Calculated properties

When Fe5Ge2 (C2/m) (no spin) is calculated with vdW-DF-cx (remark: doubtful: it includes the strain energy of another functional's geometry), the energy relative to the ferromagnetically initialized state is 129.8 meV per Fe atom.
We ran HSE06@PBE on tritantalum pentanitride (Cmcm) (+3% strain along the [100] axis, no transverse cell relaxation) and found that its calculated band gap E$_{g}$ is 2.4 eV.
When Au$_{7}$In$_{2}$Ga$_{2}$ (C2/m) (under biaxial strain of -1.5% in the (001) plane) is calculated with GGA-PBEsol (remark: doubtful), the strain energy is 2.706 meV atom⁻¹.
We ran GGA-PBEsol on InGa$_{5}$P$_{6}$ (Pmm2) and found that its formation energy is -0.4 eV atom⁻¹.
We ran r2SCAN+rVV10 on Co$_{3}$Ni$_{2}$AgIn$_{2}$ (R3m) and found that its calculated band gap E$_{g}$ is 0.0 eV.
When Ti$_{4}$InSnC$_{2}$ (P$\bar{6}$m2) is calculated with HSEsol, the atomic volume is 14 Å^3/atom.
We ran GGA-PBEsol on ordered Cd$_{0.8}$Zn$_{0.2}$S (I$\bar{4}$m2) (-2.4% biaxial strain parallel to (001), zero out-of-plane strain) and found that its median of the optical transition energies is 5.830 eV, its strain energy is 13.25 meV atom⁻¹ and its mean in-plane stress (negative in compression) is -3.607 GPa.
We ran r²SCAN on ZnInGeAs$_{3}$ (Cm) (+3% biaxial strain parallel to (001), zero out-of-plane strain) and found that its average nearest-neighbor distance is 2.512 angstrom, its minimum first-shell coordination distance d$_{min}$ of In is 2.664 angstrom and its longest In bond length in the first coordination shell is 2.692 angstrom.
When YIn$_{2}$AlN$_{4}$ (I4/mmm) is calculated with HSE, the calculated band gap E$_{g}$ is 1.2 eV.
When Fe$_{2}$CoSn (F$\bar{4}$3m) is calculated with r²SCAN, the atomic volume is 13 Å^3/atom.
We ran MACE-MPA-0 (machine-learned potential) on InAl$_{2}$B$_{2}$As$_{5}$ (P1) (63% unlike-species pairs, P1 ordering) and found that its G$_{VRH}$ is 30.67 GPa, its E$_{VRH}$ is 80.24 GPa, its maximum zone-centre vibrational frequency of the computational cell is 427.6 1/cm, its relative energy taking the Cm atomic ordering with 37% unlike-species pairs as zero is -11.87 meV atom⁻¹, its isotropic Poisson ratio (VRH) is 0.308 and its empirical Vickers hardness estimate is 4.631 GPa.
When ordered Cd$_{0.5}$Mg$_{0.5}$S (I$\bar{4}$2d) (same cell size and shape as PbMgS$_{2}$) is calculated with WC, the m$_{e}$* is 0.18 m_e.
We ran GGA-PBEsol on V$_{5}$Ni (P6$_{3}$/mmc) (+5.4% [1$\bar{1}$00]/[0001] shear strain) and found that its calculated band gap E$_{g}$ is 0.0 eV.
When Eu$_{3}$Fe$_{2}$O$_{5}$ (C2/m) is calculated with PBE+U, the lattice parameter a is 21.44 angstrom, the b is 3.525 angstrom, the lattice constant c is 4.009 angstrom and the angle between the a and c axes of the conventional cell is 100.6 °.
When BePbPSb (Cc) is calculated with HISS, the atomic volume is 24 Å^3/atom.
We ran PET-OMat-S (machine-learned potential) on PbCdSn$_{2}$SeS$_{3}$ (Cm) and found that its formation energy is -0.5 eV atom⁻¹.